First-principles data

| formula | space group | case | theory | result |
|---|---|---|---|---|
| SrIn5 | P6/mmm | - | r2SCAN meta-GGA | shear modulus μ 13 GPa; modulus of elasticity in tension 36 GPa |
| ZnAlSbTe | R3m | - | r²SCAN+rVV10 | highest principal lattice thermal conductivity (LTC) at room temperature from an r2SCAN phonon BTE calculation 16.90 W/mK |
| zinc-blende InP | F-43m | - | r²SCANh | net magnetic moment μ 0.00 μB per atom |
| BeAl2SiN4 | Pmn2_1 | - | r2SCAN meta-GGA | mass per unit volume 3.25 g/cm³; ΔE vs. competing phases 26 meV atom⁻¹; crystal binding energy relative to isolated atoms 5.84 eV/atom |
| La(IO3)3 | Cc | - | r2SCAN meta-GGA | high-frequency dielectric constant 3.97; frequency of the softest optical mode at the Brillouin-zone center 15 cm^-1; max. Gamma-point phonon frequency (incl. LO/TO splitting) 857 cm^-1; mean polar phonon frequency 46 cm^-1 |
| CsAgGeF6 | P312 | - | r²SCAN+rVV10 | net magnetic moment μ 0.00 μB per atom |
| PrAgAl2 | R-3m | (02-21) facet | r2SCAN meta-GGA | E_vac − E_F 3.49 eV |
| La2TiO5 | Pnma | - | r2SCAN meta-GGA | highest principal lattice thermal conductivity (LTC) at room temperature from an r2SCAN phonon BTE calculation 4.37 W/mK |
| SrMg3SnN4 | Cm | - | r²SCANh | formation energy -0.73 eV/atom |
| rock-salt PbTe | Fm-3m | - | r²SCAN+rVV10 | net magnetic moment μ 0.00 μB per atom |
| SrRh6As4 | P-6m2 | (10-10) facet | r2SCAN meta-GGA | surface energy σ 1.31 J/m2 |
| BaMg5Au3 | Cmcm | - | r²SCAN, from the optical spectrum | conduction-electron plasma energy 4.41 eV |
| Ag2FeSnTe4 | I-42m | - | HSE06 hybrid DFT | theoretical bandgap 0.59 eV |
| Ca4Al6CrO16 | I-4 | - | r2SCAN meta-GGA | formation energy -3.13 eV/atom |
| Ca5Ga2As6 | Pbam | - | r²SCAN+rVV10 | theoretical bandgap 0.37 eV |
| wolframite-type scandium orthotantalate | - | - | Boltzmann equation in r²SCAN | r2SCAN BTE coherent share of κ_lat at room temperature 4.09 %; anisotropy factor κ_lat(max)/κ_lat(min) at room temperature from the BTE with the r2SCAN meta-GGA 1.76; worst-direction phonon thermal conductivity k_ph at room temperature (Boltzmann transport, r2SCAN) 6.75 W/mK; average phonon broadening relative to mode frequency at room temperature from the BTE with the r2SCAN functional 1.58 %; orientation-averaged phonon thermal conductivity at room temperature from r²SCAN Boltzmann transport calculations 9.44 W/mK; average lattice thermal conductivity at room temperature for a grain size of 20 nm (r2SCAN) 4.03 W/mK |